- L12 VCo3: r²SCAN states at the Fermi level per eV per atom of its element (V 3d) 0.21, states at the Fermi level per eV per atom of its element (Co 3d) 0.76
- Cs3PbMn2Br9 in P-3m1: r2SCAN+U+rVV10 nearest neighbours (Mn–Br) 2.66 Å, nearest neighbours (Pb–Br) 2.94 Å, nearest neighbours (Cs–Br) 3.87 Å
- Ba5RhBi2 in No. 55: r2SCAN+rVV10 (remark: metallic, and in good metals electrons carry most of the heat) bulk over shear modulus 1.82, longitudinal sound speed 2.80 km/s, transverse sound speed 1.57 km/s, mean sound speed 1.75 km/s, Debye temperature 153 K, minimum lattice thermal conductivity 0.28 W/(m K)
- Y9In3C2 in No. 164: r²SCAN states at the Fermi level 0.49 per eV per atom
- Sc2Rh5B2P in P4/mbm: r²SCAN states at the Fermi level per eV per atom of its element (Sc 3d) 0.24, states at the Fermi level per eV per atom of its element (Rh 4d) 0.25, states at the Fermi level per eV per atom of its element (B 2p) 0.11, states at the Fermi level per eV per atom of its element (P 3p) 0.20
- ScRh4PdGa2 in No. 123: r²SCAN mean Bader basin volume (Sc) 9.2 Å³, mean Bader basin volume (Rh) 16.9 Å³, mean Bader basin volume (Pd) 14.5 Å³, mean Bader basin volume (Ga) 12.1 Å³
- Ag3Cd2PuO6 in No. 12: r2SCAN+U nearest neighbours (Ag–O) 2.06 Å, nearest neighbours (Pu–O) 2.16 Å, nearest neighbours (Cd–O) 2.31 Å
- CuAs in No. 194: r²SCAN absorption of a small sphere in water (400 to 700 nm) 13 μm²/μm³, absorption of a small sphere in water (700 to 1350 nm) 1.9 μm²/μm³
- Sc4HfRu5 in No. 123, 99Ru Mössbauer spectrum: r²SCAN mean isomer shift against Ru metal -0.11 mm/s
- Co2NiPt3 in Cmmm: r²SCAN elastic constant (C44) 123 GPa, elastic constant (C55) 123 GPa, elastic constant (C66) 170 GPa
- NaGa(SeO3)2 in Pnma: r²SCAN mean electron effective mass 0.75 m_e
- BaPd2SnBi in P21/m: r2SCAN+rVV10 shear modulus 16.7 GPa, Young's modulus 46.7 GPa, Poisson ratio 0.40, density 8.97 g/cm³, hydrostatic bulk modulus 75.5 GPa, universal anisotropy index 5.0
- Ca2TaWO6 in No. 11: r2SCAN+U shifted to the HSE06 gap calculated onset above band gap 0.16 eV, onset of direct absorption at 10 per μm 1.94 eV, direct absorption at 589 nm 20 per μm, efficiency of an ideal solar cell 0.5 μm thick by direct absorption 23.9 %
- LaPtZnGe2 in P4/nmm: r²SCAN shear modulus 45.1 GPa, Young's modulus 118 GPa, Poisson ratio 0.31, density 9.16 g/cm³, hydrostatic bulk modulus 102 GPa, universal anisotropy index 0.12
- SrHgCd2F8 in No. 47: r²SCAN energy above hull 15 meV/atom, cohesive energy 3.65 eV/atom, density 6.53 g/cm³, formation energy with spin-orbit coupling -2.689 eV/atom
- BaPt2SnSb in No. 11: r²SCAN states at Fermi level with spin-orbit coupling 0.44 per eV per atom